Simulation summary

AgCu (P6_3/mmc) was studied in LDA (remark: without LO-TO splitting), where its highest phonon wavenumber at q = 0 (without LO–TO splitting) equals 293 1/cm. In2Ga2S3Se (Cm) was studied in r2SCAN+D3(BJ) (remark: without LO-TO splitting), where its highest phonon wavenumber at q = 0 (without LO–TO splitting) equals 339 1/cm.